Q: What does r2SCANh give for Ra₃TeF₄ (space group P4/mmm, #123)?
A: The calculated band gap E_g is 3.22 eV.